Computed values

## BaPbUCoO6 (F-43m)
CHGNet 0.3.0 (machine-learned potential) results
remark: doubtful: the cell and its end members may not have kept one structure
ΔE_mix vs. Fm-3m Ba2UCoO6 and Fm-3m Pb2UCoO6: -2.665 meV atom⁻¹

## CaBiO2Br (P21/m)
r2SCAN50 results
calculated band gap Eg: 7.0 eV

## Pd3Bi (Pmma), neutral Pd vacancy (site 2 of 4), 32-atom cell
r2SCAN results
average DOS within approximately ±0.4 eV of the Fermi level: 0.480 states/eV per atom

## Sc2S3, F(S) defect (3-fold site) in a sheet, 1 of 21 replaced
LDA results
remark: doubtful
WF: 5.1 eV

## Rb2PdSe2(100) surface (Immm), d_slab = 7.6 Å
HSE06 results
calculated band gap Eg: 0.9 eV

## NbAu2Zn3 (P4/mmm)
PBEsol results
average volume per atom: 15 Å³ per atom

## Ag2AuGaF6 (C2/m)
r2SCAN+D3(BJ)-ATM results
CBM effective mass: 0.92 m_0

## FeBiO4 (Cmmm), neutral O interstitial, 24-atom cell
r2SCAN results
remark: doubtful: the cells may be in different spin or electronic states, so their differences needn't come from the stated change
total magnetic moment per cell: 15.15 μB

## TeO3 (R-3c), Ge(Te) defect, 1 of 8 replaced
r2SCAN results
total magnetic moment per cell: 2 μB
maximum local spin moment: 0.274 μB

## Ir2Rh(001) surface (Immm), d_slab = 4.0 Å
HSE06 results
average DOS within approximately ±0.2 eV of the Fermi level: 1.311 states/eV per atom

## SrV2O6(001) surface (C2/c), d_slab = 5.6 Å
vdW-DF2 results
remark: doubtful: it includes the strain energy of another functional's geometry
surface formation energy: 0.4 J/m2

## PdAu14In (Amm2), neutral Au vacancy (site 4 of 7), 32-atom cell, from the pure elements
optPBE-vdW results
remark: doubtful: it includes the strain energy of another functional's geometry
E_form: 0.1 eV

## BaPd4Bi2 (P42/mnm), Pb(Bi) defect, 1 of 8 replaced
r2SCAN results
lattice parameter a: 8.625 Å
lattice constant c: 4.206 Å
average bond length at the dopant site (6 nearest neighbors): 2.799 Å
volume change per atom: -0.281 %

## Pt9Li2Ag (P-3m1)
vdW-DF3-opt1 results
average volume per atom: 15 Å³ per atom

## SrAg2GaSn (Imm2)
r2SCAN results
average volume per atom: 24 Å³ per atom

## Ba3Sr5Ca2Zn2 (Imm2)
HISS results
average volume per atom: 49 Å³ per atom

## BaAgSn (P4/nmm)
SevenNet-l3i5 (machine-learned potential) results
VRH shear modulus G: 10.65 GPa
E_VRH: 28.50 GPa
C11: 47.24 GPa
C12: 12.33 GPa
C13: 24.29 GPa
C33: 52.14 GPa

## In3Ga3S2Se4 (P3m1), V(Ga)[0] defect (site 2 of 3), 36-atom supercell
r2SCAN+D3(BJ) results
remark: doubtful: the moment doesn't fit the electron count, so bands are partly filled on this k-mesh
calculated HOMO-LUMO gap: 0.000 eV

## Mg9Si5 (P63/m)
LDA results
remark: doubtful: it includes the strain energy of another functional's geometry
E_f: -0.1 eV atom⁻¹

## Hf3TaAl2C2 (P3m1), Zr(Hf) defect (site 2 of 3), 1 of 12 replaced
r2SCAN+SOC results
remark: doubtful: it includes the strain energy of another functional's geometry
substitution energy: 0.1 eV

## ordered GaP0.8Sb0.2 (Cm)
PBEsol results
lowest zone-centre optic mode frequency (negative when imaginary): 55.76 cm^-1

## USb2O6 (C2/m), ultrathin sheet, thickness 1 layer
TASK results
E_vac − E_VBM: 6.6 eV

## Fr2WF6 (Fm-3m)
r2SCAN results
lattice parameter a: 9.268 Å

## CrRu3 (P63/mmc), (0001) surface, 8.4 Å film
LDA results
average DOS within approximately ±0.2 eV of the Fermi level: 1.105 states/eV per atom

## Zr2Ru3PdSi3 (Amm2)
r2SCAN results
lattice parameter a: 3.761 Å
lattice parameter b: 10.89 Å
lattice constant c: 6.669 Å
crystallographic density Dx: 8.224 g/cm3
mean NN distance: 2.519 Å
shortest interatomic distance: 2.426 Å

## ZrPdIn2(110) surface (P4/mmm), d_slab = 6.8 Å
HSE06 results
calculated band gap Eg: 0.0 eV

## Sn3GeSi10 (Cm), Ge(Si)[0] defect (site 2 of 10), vs. pure elements, 42 atoms/cell
r2SCAN+SOC results
remark: doubtful: it includes the strain energy of another functional's geometry
E_form: -0.1 eV

## Ni2CuAl4 (R3m)
EAM (force field) results
remark: doubtful: it relaxed to a cell whose proportions differ from the given one's by over 8%
VRH shear modulus G: 32.80 GPa
E_VRH: 86.95 GPa
C11: 127.2 GPa
C12: 59.17 GPa
C13: 55.89 GPa
C33: 152.9 GPa

## Hf3BSe3 (P21/m), (010) surface, 8.9 Å film
HSE06 results
WF: 4.9 eV

## SrCaAuAl (Amm2)
PBEsol results
average DOS within approximately ±0.4 eV of the Fermi level: 0.772 states/eV per atom

## Cd5ZnTe6(10-10) surface (P31m), d_slab = 20.4 Å
r2SCAN+rVV10 results
remark: doubtful: it includes the strain energy of another functional's geometry
surface formation energy: 0.3 J/m2

## ZrNb2Co4Ge4 (Immm)
PBEsol results
average DOS within approximately ±0.4 eV of the Fermi level: 0.705 states/eV per atom
VRH shear modulus G: 94.92 GPa
E_VRH: 246.2 GPa
highest zone-center phonon frequency of the computed cell: 320.1 cm^-1
ΔE_mix vs. Immm Nb3Co4Ge4 and Immm Zr3Co4Ge4: -17.30 meV atom⁻¹
isotropic Poisson ratio (VRH): 0.297